[RPBE//rev-vdW-DF2] the reaction Rh(acac)(cod)* → Rh(CH3C(O)CHC(CH2)O)(cod)* + H* on Rh(211), acac: acetylacetonate, cod: 1,5-cyclooctadiene: activation energy from the adsorbed reactant = 0.58 eV, apparent activation barrier, referenced to the gas-phase reactant = 0.42 eV
[optB88-vdW//rev-vdW-DF2] (CH3)3CNH2(ads) → CH3C(CH2)(CH3)NH2(ads) + H(ads) on Ru(0001) at an O precoverage of 9.8 nm⁻², supercell area of 1.02 nm² (remark: the same calculation in rev-vdW-DF2 missed its lab check on clean surfaces' barriers): activation energy from the adsorbed reactant = 0.95 eV, transition-state energy relative to that on the clean surface, both referenced to the gas phase = -0.05 eV
[rev-vdW-DF2] reaction Ir(cod)(Cp)* → Ir(cyclo[CCHCHCHCH])(cod)* + H* on Ir(211) precovered with 5.5 H per nm², 1.82 nm² cell, cod: 1,5-cyclooctadiene (remark: this method missed its lab check on clean surfaces' barriers; an adsorbate's ring lies on the surface, and has nearly left its metal; the barrier may be far too high, as the path may not begin at the reactant's lowest pose): activation energy from the adsorbed reactant = 0.51 eV
[r2SCAN+rVV10//rev-vdW-DF2] elementary step Mo(N(CH3)2)4* → Mo(CH3NCH2)(N(CH3)2)3* + H* on the Al-covered Mo(110) surface (14.3 Al atoms nm⁻²), supercell area of 1.75 nm² (remark: the same calculation in rev-vdW-DF2 missed its lab check on clean surfaces' barriers; the barrier may be too high, as the path starts above the reactants' lowest state): activation energy from the adsorbed reactant = 0.94 eV, apparent activation barrier, referenced to the gas-phase reactant = -0.16 eV
[r2SCAN+rVV10//rev-vdW-DF2] surface reaction SiI3N(C(CH3)(NCH(CH3)2))(CH(CH3)2)(ads) → SiI2N(C(CH3)(NCH(CH3)2))(CH(CH3)2)(ads) + I(ads) on CoSi2(110) with Co/Si termination (remark: the same calculation in rev-vdW-DF2 missed its lab check; a lower, chelated state may have been missed; further bonds break past the saddle): activation energy from the adsorbed reactant = 0.35 eV